MgO6Sn2Zn (space group Pm) (+1% uniaxial strain along [010]) was studied in rigid-ion Morse (force field), where its strain energy E_s equals 0.352 meV per atom and its uniaxial tensile stress (negative in compression) equals 1.012 GPa. Within DFT-PBEsol, InN2Sc (space group C2/m) (-2.25% biaxial strain in the (001) plane, other dimensions held) (remark: doubtful) is found to have a strain energy E_s of 18.97 meV per atom. Within rigid-ion Morse (force field), pyrochlore Ge2O7Sc2 (-0.8% biaxial strain in the (111) plane) is found to have a strain energy E_s of 1.161 meV per atom and a mean biaxial stress (tension positive) of -2.328 GPa. Hg2SSe (space group Cm) (-1.2% biaxial strain in the (001) plane) was studied in Stillinger-Weber (force field), where its strain energy E_s equals 2.027 meV per atom and its mean biaxial stress (tension positive) equals -1.028 GPa. CoFe2NiPd2 (space group Amm2) (+1.5% uniaxial strain along [010]) was studied in PET-OMat-S (machine-learned potential), where its strain energy E_s equals 0.916 meV per atom and its uniaxial tensile stress (negative in compression) equals 1.528 GPa. AgMo2Pt (space group Pmm2) (-3.6% uniaxial strain along [010], other dimensions held) was studied in EAM (force field), where its strain energy E_s equals 16.78 meV per atom and its uniaxial tensile stress (negative in compression) equals -9.170 GPa. Within DFT-PBEsol, MoN2W (space group Pmc21) (-2.4% biaxial strain in the (010) plane) (remark: doubtful) is found to have a strain energy E_s of 27.58 meV per atom. Se2Zr (space group P-3m1) (-1% uniaxial strain along [1-100]) was studied in PBE+D3(BJ), where its strain energy E_s equals 0.939 meV per atom and its uniaxial tensile stress (negative in compression) equals -1.082 GPa.